{"compound": "aqueous [Al(C5H7O2)(OH)(H2O)3]⁺", "system": "octahedral, singlet, ligand bound by 2 carbonyl O; ligand, in any protonation state: acetylacetonate", "method": "B3LYP-D4/C-PCM with 12 explicit outer waters", "mean bond length from Al to the ligand's carbonyl O [Å]": 1.893, "mean Al–O(hydroxo) distance [Å]": 1.831, "d_avg(Al–OH₂) [Å]": 1.950, "number of H-bonds donated to outer-shell waters": 6, "n_HB accepted from outer-shell waters": 4}